Calculated properties

| Formula | Space group | Method | Ordinary refractive index at 589 nm | Refractive index for 589 nm light polarised parallel to the c-axis |
|---|---|---|---|---|
| Rb2NaReO4 | I-4 | r2SCAN shifted to the HSE06 gap | 1.93 | 1.85 |